Compound, Space group, Theory, Computed smallest direct gap from G0W0 with spin-orbit coupling [eV], "Computed direct QP gap minus fundamental QP gap (G_0W_0, SOC included) [eV]"
kesterite Ag2ZnSnTe4, -, G0W0 from r²SCAN (with r²SCAN's spin-orbit coupling added), 0.72, 0.00
Tl3AsS3, "R3m, no. 160", G0W0 from r²SCAN (with r²SCAN's spin-orbit coupling added), 1.76, 0.00